Computed values

According to r2SCAN meta-GGA, MoAl5 [#2] has a unit-cell edge length a of 4.901 angstrom, a b-axis length of 4.902 angstrom and a lattice parameter c of 9.183 angstrom. At the GGA-PBE level, WSBr [F-43m] shows a unit-cell edge length a of 10.06 angstrom.